VMoS2Se2 [P3m1], biaxially strained by -1.2% in the (0001) plane | PBE+D3(BJ) | maximum local spin moment: 0.708 μ_B | strain energy per atom: 3.879 meV atom⁻¹ | average of the two in-plane principal stresses (tension taken as positive): -2.822 GPa
VTaSnS6, isolated sheet | DFT-HSE06 | maximum local spin moment: 1.672 μ_B
LiCo3Pt4O12 [Im-3] | DFT-r2SCAN | maximum local spin moment: 2.320 μ_B
ErNaS2 [R-3m] | DFT (LDA) | maximum local spin moment: 2.672 μ_B